{"compound": "CuAu-type CuInS₂", "system": "biaxially strained by +1.5% in the (110) plane", "method": "BEEF-vdW", "total energy per atom referenced to zero strain [meV per atom]": 1.797, "⟨σ_∥⟩ (tension positive) [GPa]": 0.905}
{"compound": "WMnFeAl", "space_group": "F-43m", "system": "-1% biaxial strain in the (001) plane", "method": "HSE", "total energy per atom referenced to zero strain [meV per atom]": 4.397, "⟨σ_∥⟩ (tension positive) [GPa]": -5.868}
{"compound": "orthorhombic Al₃BP₃As", "space_group": "Pmm2", "system": "(001) in-plane biaxial strain of +1.5%, no out-of-plane cell relaxation", "method": "r²SCAN", "total energy per atom referenced to zero strain [meV per atom]": 5.474, "⟨σ_∥⟩ (tension positive) [GPa]": 3.035}
{"compound": "trigonal SiC", "space_group": "P3m1", "system": "biaxially strained by +3% in the (11-20) plane", "method": "WC", "total energy per atom referenced to zero strain [meV per atom]": 30.95, "⟨σ_∥⟩ (tension positive) [GPa]": 14.96}
{"compound": "TlAsF6", "space_group": "R-3", "system": "+3% biaxial strain in the (11-20) plane, other dimensions held", "method": "r²SCAN", "total energy per atom referenced to zero strain [meV per atom]": 3.568, "⟨σ_∥⟩ (tension positive) [GPa]": 1.130}
{"compound": "monoclinic ordered Sc₃Al₀.₅Ga₀.₅Si₂", "space_group": "C2/m", "system": "biaxially strained by -0.8% in the (001) plane", "method": "PET-OMAD-S (machine-learned potential)", "total energy per atom referenced to zero strain [meV per atom]": 1.792, "⟨σ_∥⟩ (tension positive) [GPa]": -1.974}
{"compound": "LuSb2O4Cl", "space_group": "P4/mmm", "system": "+2.4% biaxial strain in the (100) plane, other dimensions held", "method": "GGA-PBEsol", "total energy per atom referenced to zero strain [meV per atom]": 9.341, "⟨σ_∥⟩ (tension positive) [GPa]": 3.919}
{"compound": "monoclinic Ag₂CdGeTe₂Se₂", "space_group": "C2", "system": "biaxially strained by -0.75% in the (100) plane", "method": "PET-OMAD-S (machine-learned potential)", "total energy per atom referenced to zero strain [meV per atom]": 0.435, "⟨σ_∥⟩ (tension positive) [GPa]": -0.323}
{"compound": "rhombohedral Sn₇Se₅Te₂", "space_group": "R-3m", "system": "sheared by +4.5% between the [11-20] and [0001] axes", "method": "SevenNet-0 (machine-learned potential)", "total energy per atom referenced to zero strain [meV per atom]": 5.901, "shear stress σ_s [GPa]": 1.502}
{"compound": "Heusler TaCo₂Al", "system": "biaxially strained by -0.75% in the (001) plane", "method": "SevenNet-0 (machine-learned potential)", "total energy per atom referenced to zero strain [meV per atom]": -0.209, "⟨σ_∥⟩ (tension positive) [GPa]": 0.374}
{"compound": "monoclinic Ba₂Y₂O₅", "space_group": "C2/m", "system": "-1.5% uniaxial strain parallel to [100]", "method": "BEEF-vdW", "total energy per atom referenced to zero strain [meV per atom]": 1.393, "σ (uniaxial, tension positive) [GPa]": -1.642}
{"compound": "tetragonal ScAu₄", "space_group": "I4/m", "system": "+0.8% uniaxial strain parallel to [110]", "method": "PET-OMat-S (machine-learned potential)", "total energy per atom referenced to zero strain [meV per atom]": 0.360, "σ (uniaxial, tension positive) [GPa]": 0.778}
{"compound": "Cs3RbTe2", "space_group": "P-4m2", "system": "+0.75% biaxial strain in the (001) plane", "method": "DFT-LDA", "total energy per atom referenced to zero strain [meV per atom]": 0.345, "⟨σ_∥⟩ (tension positive) [GPa]": 0.150}
{"compound": "Li3SbS4", "space_group": "P-43m", "system": "+1% biaxial strain in the (001) plane, other dimensions held", "method": "MACE-MPA-0 (machine-learned potential)", "total energy per atom referenced to zero strain [meV per atom]": 0.823, "⟨σ_∥⟩ (tension positive) [GPa]": 0.574}
{"compound": "Sn3GeS2Se6", "space_group": "P3m1", "system": "+2.4% uniaxial strain along [1-100]", "method": "optB88-vdW", "total energy per atom referenced to zero strain [meV per atom]": 3.652, "σ (uniaxial, tension positive) [GPa]": 1.847}
{"compound": "hexagonal diamond Si", "space_group": "P6₃/mmc", "system": "+1% axial strain along [0001] at fixed cross-section", "method": "GGA-PBEsol", "total energy per atom referenced to zero strain [meV per atom]": 1.254, "σ (uniaxial, tension positive) [GPa]": 2.069}
{"compound": "orthorhombic LiGaSeS", "space_group": "I2₁2₁2₁", "system": "biaxially strained by +0.75% in the (001) plane", "method": "r²SCAN", "total energy per atom referenced to zero strain [meV per atom]": 0.324, "⟨σ_∥⟩ (tension positive) [GPa]": 0.315}
{"compound": "tetragonal PbTiO₃", "system": "+1.5% axial strain along [110] at fixed cross-section", "method": "SevenNet-l3i5+D3(BJ) (machine-learned potential)", "total energy per atom referenced to zero strain [meV per atom]": 2.240, "σ (uniaxial, tension positive) [GPa]": 3.643}
{"compound": "tetragonal BaNiPF", "space_group": "P4/nmm", "system": "biaxially strained by -1.6% in the (001) plane", "method": "PET-MAD-S 1.6 (machine-learned potential)", "total energy per atom referenced to zero strain [meV per atom]": 3.249, "⟨σ_∥⟩ (tension positive) [GPa]": -1.769}
{"compound": "trigonal Pb₂SnSSe₂", "space_group": "P-3m1", "system": "biaxially strained by +1% in the (10-10) plane", "method": "optB86b-vdW", "total energy per atom referenced to zero strain [meV per atom]": 1.401, "⟨σ_∥⟩ (tension positive) [GPa]": 0.834}
{"compound": "Rb2AgRhH6", "space_group": "P-3m1", "system": "-4.5% biaxial strain in the (0001) plane, other dimensions held", "method": "r²SCAN", "total energy per atom referenced to zero strain [meV per atom]": 10.85, "⟨σ_∥⟩ (tension positive) [GPa]": -2.629}
{"compound": "rhombohedral ordered CaS₀.₅Se₀.₅", "space_group": "R-3m", "system": "-1.5% uniaxial strain parallel to [0001]", "method": "DFT-LDA", "total energy per atom referenced to zero strain [meV per atom]": 1.299, "σ (uniaxial, tension positive) [GPa]": -1.204}
{"compound": "palmierite-type Sr₃V₂O₈", "system": "biaxially strained by -1.5% in the (10-10) plane", "method": "GGA-PBEsol", "total energy per atom referenced to zero strain [meV per atom]": 3.634, "⟨σ_∥⟩ (tension positive) [GPa]": -2.869}
{"compound": "orthorhombic ordered Cd₀.₅Hg₀.₅S₀.₅Te₀.₅", "space_group": "Pmm2", "system": "(001) in-plane biaxial strain of +1.6%, no out-of-plane cell relaxation", "method": "Stillinger-Weber (force field)", "total energy per atom referenced to zero strain [meV per atom]": 4.695, "⟨σ_∥⟩ (tension positive) [GPa]": 1.587}
{"compound": "Ba4PI4Br", "space_group": "C2/m", "system": "+0.8% biaxial strain in the (100) plane", "method": "GGA-PBEsol", "total energy per atom referenced to zero strain [meV per atom]": 0.718, "⟨σ_∥⟩ (tension positive) [GPa]": 0.316}
{"compound": "monoclinic ordered In₀.₆Ga₀.₄P₀.₄Sb₀.₆", "space_group": "C2", "system": "biaxially strained by +1.6% in the (010) plane", "method": "r²SCAN", "total energy per atom referenced to zero strain [meV per atom]": 3.784, "⟨σ_∥⟩ (tension positive) [GPa]": 1.300}
{"compound": "CaSn2Se3", "space_group": "Immm", "system": "+2.25% shear strain between [001] and [010]", "method": "DFT-LDA", "total energy per atom referenced to zero strain [meV per atom]": 0.787, "shear stress σ_s [GPa]": 0.436}
{"compound": "orthorhombic WO₂Cl₂", "space_group": "Pmc2₁", "system": "biaxially strained by -1% in the (100) plane", "method": "r2SCAN+rVV10", "total energy per atom referenced to zero strain [meV per atom]": 2.387, "⟨σ_∥⟩ (tension positive) [GPa]": -1.702}
{"compound": "tetragonal Pb₃SnSeTe₃", "space_group": "P4/mmm", "system": "(001) in-plane biaxial strain of +3%, no out-of-plane cell relaxation", "method": "GAM", "total energy per atom referenced to zero strain [meV per atom]": 15.43, "⟨σ_∥⟩ (tension positive) [GPa]": 2.160}
{"compound": "rutile SnO₂", "space_group": "P4₂/mnm", "system": "+1.6% axial strain along [110] at fixed cross-section", "method": "r²SCAN", "total energy per atom referenced to zero strain [meV per atom]": 3.880, "σ (uniaxial, tension positive) [GPa]": 6.280}
{"compound": "tetragonal PtS", "system": "+2% uniaxial strain parallel to [100]", "method": "rVV10", "total energy per atom referenced to zero strain [meV per atom]": 3.407, "σ (uniaxial, tension positive) [GPa]": 2.833}
{"compound": "trigonal Zr₃SSe₅", "space_group": "P3m1", "system": "biaxially strained by +1% in the (0001) plane", "method": "DFT-LDA", "total energy per atom referenced to zero strain [meV per atom]": 1.639, "⟨σ_∥⟩ (tension positive) [GPa]": 1.308}